HSE06 gives Ni4Ir2TiHfGe4 (space group I4mm, no. 107) (remark: doubtful: the cell and its end members may not have kept one structure) a TiIrNi2Ge2–HfIrNi2Ge2 mixing energy (P4mm endmembers as reference) of 4.155 meV/atom.